## bare W(110), (cyclopentadienyl)tris(dimethylamido)hafnium adsorbed on a full inhibitor layer of ethanethiol (bound by EtSH → C2H5S* + ½ H2; 6.1 per nm²), 1.48 nm² cell
r²SCAN+rVV10 results
remark: not checked against measurements
molecular adsorption energy (negative if bound): -0.51 eV

## amorphous TiO2 with 4.1 OH per nm², tetrakis(dimethylamido)titanium adsorbed on a full inhibitor layer of acetic acid (bound by AcOH + OH* → C2H3O2* + H2O; 4.1 per nm²), less one molecule per cell,, 1.46 nm² cell
rev-vdW-DF2//r²SCAN+rVV10 results
remark: not checked against measurements; one patch of a glass that a learned potential made
molecular adsorption energy (negative if bound): -0.74 eV

## TiN(111) capped by 1 ML O in the next-layer N positions, with one in three O bearing H, MoOF4 adsorbed, 0.93 nm² supercell
rev-vdW-DF2//r²SCAN+rVV10 results
remark: not checked against measurements; crowded by its periodic images; the adsorbed molecule is an ion
molecular adsorption energy (negative if bound): -1.37 eV

## amorphous Si3N4 with 4.3 NH2 and 4.3 NH per nm², HfCl4 adsorbed on a full inhibitor layer of benzoic acid (bound by PhCOOH + NH2* → C7H5O2* + NH3; 4.3 per nm²), 1.16 nm² cell
r²SCAN+rVV10 results
remark: not checked against measurements; one patch of a glass that a learned potential made; the slab has a lower form
molecular adsorption energy (negative if bound): -0.41 eV

## bare Cu(111) surface, MoO2Cl2 adsorbed on a full inhibitor layer of butylphosphonic acid (bound by BuPO3H2 → PC4H10O3* + ½ H2; 5.4 per nm²), less one molecule per cell,, 1.48 nm² supercell
rev-vdW-DF2//r²SCAN+rVV10 results
remark: not checked against measurements; the reference layer relaxed to a lower form
molecular adsorption energy (negative if bound): -0.36 eV

## methylated amorphous SiO2 (a model of SiOCH), with 2.8 Si-CH3 and 1.4 OH per nm², bis(cyclopentadienyl)cobalt adsorbed on a full inhibitor layer of acetic acid (bound by AcOH + OH* → C2H3O2* + H2O; 0.7 per nm²), 1.45 nm² cell
HSE06-D3(BJ)//r²SCAN+rVV10 results
remark: not checked against measurements; one patch of a glass that a learned potential made; the slab may have a lower form
molecular adsorption energy (negative if bound): -0.63 eV

## Cu2O(100) with 5.6 bridging OH per nm² (a model of copper's native oxide), acetylacetone (enol) adsorbed, 1.43 nm² cell
r²SCAN+rVV10 results
remark: not checked against measurements
molecular adsorption energy (negative if bound): -0.90 eV

## bare Pt(111), tricarbonyl(1,3-cyclohexadiene)ruthenium adsorbed, 1.07 nm² cell
rev-vdW-DF2//r²SCAN+rVV10 results
remark: this method missed its lab check on desorption; its electronic state is in doubt; the adsorbed molecule has a nearly broken bond
molecular adsorption energy (negative if bound): -2.51 eV